First-principles data

[DD-PBE0 on HSE06 geometries] α-Al2O3 (space group R-3c), Ge on Al's site next to a vacancy of O, charge -2, spin 1/2, about C1 symmetry, nucleus: Al with 5 O at 1.78 to 2.19 Å, 2.36 Å from the atom with the most spin: aluminum-27 nuclear quadrupole coupling eQV_zz/h = -13.4 MHz, spin-up minus spin-down electron count in the atom's Voronoi cell = 0.052 electrons
[r²SCAN on HSE06 geometries] wurtzite AlN (space group P63mc), N self-interstitial (N_i), charge 0, spin 1/2, about Cs symmetry, nucleus: Al with 4 N at 1.83 to 1.88 Å, 1.83 Å from the atom with the most spin: aluminum-27 nuclear quadrupole coupling eQV_zz/h = 8.73 MHz, spin-up minus spin-down electron count in the atom's Voronoi cell = -0.004 electrons